Computed values

formula; symmetry; system; functional; remark; result; experiment
Al4CuRu; R-3m; (11-20) facet, 4.1-Å-thick slab; PBE; doubtful: it includes the strain energy of another functional's geometry; surface energy σ 1.5 J m⁻²; -
B31 NiSi; -; -; LDA; -; density of states within about 0.2 eV of the Fermi energy 0.233 states/eV per atom; -
Li4NF; I41/a; Vac_{N}⁰, 24-site supercell; PBE+D3(BJ); -; "net spin magnetisation per cell 0.958 μB; highest spin moment of any atom 0.021 μB"; -
TiZr3N2; Amm2; (010) facet, 3.8-Å-thick slab; PBE; -; surface energy σ 2.1 J m⁻²; -
2H-ZnS; -; Vac_{Zn}⁰, supercell of 36 atoms, under zinc-rich conditions; SevenNet-l3i5 (machine-learned potential); -; defect formation energy 3.6 eV; -
Al5InPAs5; Cm; In_{Al}⁰ (site 3 of 5), 36-atom cell, chemical potentials of the pure elements; PBEsol; -; defect formation energy 0.5 eV; -
alpha-SnS; Pnma; (010) facet, 6.0-Å-thick slab; HSE06@PBE; -; valence band maximum below the vacuum level 5.5 eV; SnS (Pnma): ionisation energy = 4.71 eV (single crystal, 300 K, XPS)
MgCd2SeTe2; Cm; (010) surface, 11.2 Å film; PBEsol; -; surface energy σ 0.3 J m⁻²; -
rock-salt NbC; Fm-3m; (001) facet, 9.0-Å-thick slab; r²SCAN; -; surface energy σ 1.5 J m⁻²; NbC (Fm-3m): mean surface energy = 2.35 J/m²
orthorhombic RuB2; -; -; r²SCAN; -; density of states within about 0.4 eV of the Fermi energy 0.218 states/eV per atom; -
Co4NbTa; F-43m; -; PBEsol; -; "density of states within about 0.4 eV of the Fermi energy 1.522 states/eV per atom; near-E_F spin polarization -5.57 %; highest spin moment of any atom 0.186 μB"; -
CuCoSi2; Pmn21; (100) facet, 8.5-Å-thick slab; PBEsol; -; electron work function 4.8 eV; -